- GeScSe3 [R-3, no. 148]: HSE06+D3 formation energy -1.12 eV per atom
- Ti2TaMoC4 [I-4m2], (001) surface: r2SCAN surface energy 1.58 J/m²
- Al2CaMnPt6(101) [I4/mmm, no. 139]: r2SCAN work function 3.81 eV
- MgNiIr5CdB2 [Cmmm], (010) surface: r2SCAN work function 4.64 eV
- CdKNaTe2 [P3m1, no. 156]: r2SCAN+rVV10 net magnetic moment 0.00 μB per atom
- As2CsIr4ReSc [P4/mmm, no. 123]: r2SCAN calculated band gap 0.00 eV
- Co3Ni8IrSb12 [P-31m]: r2SCAN bulk modulus 127 GPa
- Cs2Ge2O7Si(101) [Pmn21, no. 31]: r2SCAN+rVV10 surface energy 0.79 J/m²